Calculated properties

At the rev-vdW-DF2//r2SCAN+rVV10 level, tris(acetylacetonato)ruthenium adsorbed on a full inhibitor layer of acetic acid (bound by AcOH + OH* → C2H3O2* + H2O; 3.4 per nm²) on amorphous SiO2 with 4.1 OH/nm² (1.45 nm² surface unit cell) (remark: not checked against measurements; crowded by its periodic images; one patch of a glass that a learned potential made; the slab has a lower form) shows an energy change on adsorption of the intact molecule (negative if bound) of -1.08 eV.

At the rev-vdW-DF2//r2SCAN+rVV10 level, tricarbonyl(trimethylenemethane)ruthenium adsorbed on a full inhibitor layer of benzaldehyde (bound by benzaldehyde → C7H5O* + ½ H2; 2.5 per nm²) on bare ruthenium(0001) (1.57 nm² surface unit cell) (remark: not checked against measurements) shows an energy change on adsorption of the intact molecule (negative if bound) of -0.61 eV.

According to r2SCAN+rVV10, MoOF4 adsorbed on a full inhibitor layer of bis(dimethylamino)dimethylsilane (bound by SiMe2(NMe2)2 → SiC6H17N2* + ½ H2; 2.0 per nm²), less one molecule per cell, on bare Mo(110) (1.54 nm² cell) (remark: not checked against measurements) has an energy change on adsorption of the intact molecule (negative if bound) of -4.54 eV.

At the rev-vdW-DF2//r2SCAN+rVV10 level, H2O adsorbed on a full inhibitor layer of aniline (bound by aniline + OH* → C6H6N* + H2O; 3.6 per nm²) on Co native oxide surface model: wurtzite CoO(0001), 5.7 OH/nm², all bridging (1.40 nm² surface unit cell) (remark: r2SCAN+rVV10 missed its lab check on layers' densities and losses; includes a rearrangement of the surface; this method nearly closes the oxide's gap) shows an energy change on adsorption of the intact molecule (negative if bound) of -0.78 eV.

At the optB88-vdW//r2SCAN+rVV10 level, Mo(CO)6 adsorbed on a full inhibitor layer of 2,2,6,6-tetramethyl-3,5-heptanedione (enol) (bound by Hthd + OH* → C11H19O2* + H2O; 1.8 per nm²) on amorphous Al2O3 with 7.2 OH/nm² (1.11 nm² surface unit cell) (remark: not checked against measurements; one patch of a glass that a learned potential made; the slab has a lower form) shows an energy change on adsorption of the intact molecule (negative if bound) of -0.54 eV.

According to optB88-vdW//r2SCAN+rVV10, tricarbonyl(trimethylenemethane)ruthenium adsorbed on a full inhibitor layer of bis(dimethylamino)dimethylsilane (bound by SiMe2(NMe2)2 + H* → SiC4H12N* + C2H7N; 1.4 per nm²) on Cu2O(100) with 5.6 bridging OH/nm² (model of native copper oxide) (1.43 nm² surface unit cell) (remark: not checked against measurements) has an energy change on adsorption of the intact molecule (negative if bound) of -0.76 eV.

At the r2SCAN+rVV10 level, dichlorobis(cyclopentadienyl)hafnium adsorbed on a full inhibitor layer of aniline (bound by aniline → C6H6N* + ½ H2; 5.4 per nm²) on bare copper(111) (1.48 nm² surface unit cell) (remark: not checked against measurements) shows an energy change on adsorption of the intact molecule (negative if bound) of -0.47 eV.

According to r2SCAN+rVV10, H2 adsorbed on a full inhibitor layer of trimethoxy(propyl)silane (bound by Si(nPr)(OMe)3 + H* → SiC5H13O2* + CH4O; 2.5 per nm²) on amorphous HfO2 with 6.7 OH/nm² (1.19 nm² surface unit cell) (remark: this method missed its lab check on layers' densities and losses; one patch of a glass that a learned potential made; the reference surface relaxed to a lower form) has an energy change on adsorption of the intact molecule (negative if bound) of -0.05 eV.